Crystal & Theory & Remark & ρ [g cm⁻³] & Elastic modulus (E) [GPa] & Average CN & Mean bond length [Å] & Formation energy E_f [eV atom⁻¹] \\
\hline
amorphous Ge₁₉Se₄₄Te₃₇ & r2SCAN+rVV10 & a learned potential made the glass & 4.843 & 16.876 & 2.433 & 2.519 & -0.062 \\
amorphous In18Ge14Se68 & r2SCAN+rVV10 & a learned potential made the glass & 4.775 & 21.381 & 2.983 & 2.540 & -0.323 \\